Within scalar-relativistic ωB97M-V, the K + Ge system (two neutral atoms in free space) (lowest-lying state found, central collision (b = 0), energy in the centre-of-mass frame) (remark: not checked against measurements) is found to have a distance of closest approach (at 1000 eV) of 0.523 Å and a distance of closest approach (at 3000 eV) of 0.3513 Å. Within scalar-relativistic PBE0, the Cr + W system (two neutral atoms in free space) (lowest-lying state found, central collision (b = 0), energy in the centre-of-mass frame) (remark: not checked against measurements; lacks spin-orbit coupling, which matters here) is found to have a distance of closest approach (at 1 eV) of 1.651 Å, a distance of closest approach (at 3 eV) of 1.557 Å, a distance of closest approach (at 10 eV) of 1.408 Å, a distance of closest approach (at 30 eV) of 1.244 Å and a distance of closest approach (at 100 eV) of 1.035 Å. Within scalar-relativistic MP2, the Br + Bi system (two neutral atoms in free space) (lowest-lying state found, central collision (b = 0), energy in the centre-of-mass frame) (remark: not checked against measurements) is found to have a distance of closest approach (at 300 eV) of 0.972 Å, a distance of closest approach (at 1000 eV) of 0.720 Å and a distance of closest approach (at 3000 eV) of 0.522 Å. the Sr + Sn system (two neutral atoms in free space) (lowest-lying state found, central collision (b = 0), energy in the centre-of-mass frame) was studied in scalar-relativistic Hartree-Fock (remark: not checked against measurements), where its distance of closest approach (at 1 eV) equals 2.490 Å, its distance of closest approach (at 3 eV) equals 2.297 Å, its distance of closest approach (at 10 eV) equals 1.926 Å, its distance of closest approach (at 30 eV) equals 1.575 Å, its distance of closest approach (at 100 eV) equals 1.226 Å and its distance of closest approach (at 300 eV) equals 0.944 Å. Within scalar-relativistic ωB97M-V, an isolated pair of neutral Rb and Rh atoms (lowest electronic state found, head-on collision, by centre-of-mass energy) (remark: not checked against measurements) is found to have a distance of closest approach (at 1 eV) of 1.885 Å, a distance of closest approach (at 3 eV) of 1.777 Å, a distance of closest approach (at 10 eV) of 1.596 Å, a distance of closest approach (at 30 eV) of 1.386 Å, a distance of closest approach (at 100 eV) of 1.131 Å and a distance of closest approach (at 300 eV) of 0.905 Å. an isolated pair of neutral Mn and Nb atoms (lowest electronic state found, head-on collision, by centre-of-mass energy) was studied in scalar-relativistic MP2 (remark: not checked against measurements; less sure, as one determinant describes the pair poorly; far from CCSD(T), as second order isn't enough), where its distance of closest approach (at 1 eV) equals 1.356 Å, its distance of closest approach (at 3 eV) equals 1.337 Å, its distance of closest approach (at 10 eV) equals 1.281 Å and its distance of closest approach (at 30 eV) equals 1.170 Å. Within scalar-relativistic ωB97M-V, the Sn + La system (two neutral atoms in free space) (lowest-lying state found, central collision (b = 0), energy in the centre-of-mass frame) (remark: not checked against measurements) is found to have a distance of closest approach (at 1000 eV) of 0.740 Å and a distance of closest approach (at 3000 eV) of 0.534 Å. Within scalar-relativistic r2SCAN, an isolated La⁰–La⁰ atom pair (lowest-lying state found, central collision (b = 0), energy in the centre-of-mass frame) (remark: not checked against measurements) is found to have a distance of closest approach (at 300 eV) of 1.021 Å, a distance of closest approach (at 1000 eV) of 0.746 Å and a distance of closest approach (at 3000 eV) of 0.538 Å. an isolated pair of neutral H and Ar atoms (lowest electronic state found, head-on collision, by centre-of-mass energy) was studied in scalar-relativistic MP2 (remark: not checked against measurements), where its distance of closest approach (at 1000 eV) equals 0.1261 Å and its distance of closest approach (at 3000 eV) equals 0.0591 Å. Within scalar-relativistic ωB97M-V, an isolated pair of neutral Rh and Ta atoms (lowest electronic state found, head-on collision, by centre-of-mass energy) (remark: not checked against measurements) is found to have a distance of closest approach (at 300 eV) of 0.941 Å, a distance of closest approach (at 1000 eV) of 0.717 Å and a distance of closest approach (at 3000 eV) of 0.529 Å. Within scalar-relativistic MP2, the O + K system (two neutral atoms in free space) (lowest-lying state found, central collision (b = 0), energy in the centre-of-mass frame) (remark: not checked against measurements) is found to have a distance of closest approach (at 1000 eV) of 0.3497 Å and a distance of closest approach (at 3000 eV) of 0.2139 Å. an isolated pair of neutral B and Pb atoms (lowest electronic state found, head-on collision, by centre-of-mass energy) was studied in scalar-relativistic PBE0 (remark: not checked against measurements; lacks spin-orbit coupling, which matters here), where its distance of closest approach (at 1 eV) equals 1.669 Å, its distance of closest approach (at 3 eV) equals 1.569 Å, its distance of closest approach (at 10 eV) equals 1.378 Å, its distance of closest approach (at 30 eV) equals 1.145 Å and its distance of closest approach (at 100 eV) equals 0.874 Å. Within scalar-relativistic CCSD(T), the Nb + I system (two neutral atoms in free space) (lowest-lying state found, central collision (b = 0), energy in the centre-of-mass frame) (remark: not checked against measurements) is found to have a distance of closest approach (at 1000 eV) of 0.708 Å and a distance of closest approach (at 3000 eV) of 0.506 Å. Within scalar-relativistic MP2, the Sn + Ta system (two neutral atoms in free space) (lowest-lying state found, central collision (b = 0), energy in the centre-of-mass frame) (remark: not checked against measurements; lacks spin-orbit coupling, which matters here) is found to have a distance of closest approach (at 1 eV) of 2.016 Å, a distance of closest approach (at 3 eV) of 1.928 Å and a distance of closest approach (at 100 eV) of 1.237 Å. the Na + Ta system (two neutral atoms in free space) (lowest-lying state found, central collision (b = 0), energy in the centre-of-mass frame) was studied in scalar-relativistic CCSD(T) (remark: not checked against measurements; lacks spin-orbit coupling, which matters here; less sure, as one determinant describes the pair poorly), where its distance of closest approach (at 1 eV) equals 2.177 Å, its distance of closest approach (at 3 eV) equals 1.913 Å and its distance of closest approach (at 10 eV) equals 1.558 Å. Within scalar-relativistic r2SCAN, an isolated pair of neutral Pd and I atoms (lowest electronic state found, head-on collision, by centre-of-mass energy) (remark: not checked against measurements) is found to have a distance of closest approach (at 1 eV) of 1.937 Å, a distance of closest approach (at 3 eV) of 1.856 Å, a distance of closest approach (at 10 eV) of 1.691 Å, a distance of closest approach (at 30 eV) of 1.482 Å, a distance of closest approach (at 100 eV) of 1.222 Å and a distance of closest approach (at 300 eV) of 0.980 Å. Within scalar-relativistic CCSD(T), the S + Kr system (two neutral atoms in free space) (lowest-lying state found, central collision (b = 0), energy in the centre-of-mass frame) (remark: not checked against measurements) is found to have a distance of closest approach (at 1000 eV) of 0.525 Å. the Cl + Y system (two neutral atoms in free space) (lowest-lying state found, central collision (b = 0), energy in the centre-of-mass frame) was studied in scalar-relativistic CCSD(T) (remark: not checked against measurements), where its distance of closest approach (at 1 eV) equals 1.772 Å, its distance of closest approach (at 3 eV) equals 1.712 Å, its distance of closest approach (at 10 eV) equals 1.568 Å, its distance of closest approach (at 30 eV) equals 1.353 Å, its distance of closest approach (at 300 eV) equals 0.796 Å and its distance of closest approach (at 1000 eV) equals 0.538 Å. Within scalar-relativistic PBE0, the Cl + Sn system (two neutral atoms in free space) (lowest-lying state found, central collision (b = 0), energy in the centre-of-mass frame) (remark: not checked against measurements) is found to have a distance of closest approach (at 1000 eV) of 0.582 Å and a distance of closest approach (at 3000 eV) of 0.3927 Å. the As + Cd system (two neutral atoms in free space) (lowest-lying state found, central collision (b = 0), energy in the centre-of-mass frame) was studied in scalar-relativistic PBE0 (remark: not checked against measurements), where its distance of closest approach (at 1000 eV) equals 0.644 Å and its distance of closest approach (at 3000 eV) equals 0.4621 Å. Within scalar-relativistic PBE0, the Br + Cs system (two neutral atoms in free space) (lowest-lying state found, central collision (b = 0), energy in the centre-of-mass frame) (remark: not checked against measurements) is found to have a distance of closest approach (at 1000 eV) of 0.690 Å and a distance of closest approach (at 3000 eV) of 0.4839 Å. the Sc + I system (two neutral atoms in free space) (lowest-lying state found, central collision (b = 0), energy in the centre-of-mass frame) was studied in scalar-relativistic r2SCAN (remark: not checked against measurements), where its distance of closest approach (at 1000 eV) equals 0.610 Å and its distance of closest approach (at 3000 eV) equals 0.4223 Å. the N + Au system (two neutral atoms in free space) (lowest-lying state found, central collision (b = 0), energy in the centre-of-mass frame) was studied in scalar-relativistic r2SCAN (remark: not checked against measurements), where its distance of closest approach (at 1 eV) equals 1.474 Å, its distance of closest approach (at 3 eV) equals 1.408 Å, its distance of closest approach (at 10 eV) equals 1.275 Å, its distance of closest approach (at 30 eV) equals 1.102 Å, its distance of closest approach (at 100 eV) equals 0.878 Å and its distance of closest approach (at 300 eV) equals 0.678 Å. Within scalar-relativistic MP2, an isolated pair of neutral Te and Os atoms (lowest electronic state found, head-on collision, by centre-of-mass energy) (remark: not checked against measurements) is found to have a distance of closest approach (at 300 eV) of 1.008 Å.